Simulation summary

| Crystal | Space group | System | Method | Result |
|---|---|---|---|---|
| rock-salt scandium nitride(001) surface | Fm-3m | 18.0 Å thick film | DFT-PBE | average nearest-neighbor distance 2.226 angstrom; height difference between the highest and lowest nuclei in the film 15.71 angstrom; minimum nearest-neighbour distance 2.183 angstrom |
| ordered Bi2Se0.5S2.5 | Pm | two-dimensional crystal, thickness 1 layer | PET-OMAD-S+D3(BJ) (machine-learned potential) | cleavage energy 0.57 J/m² |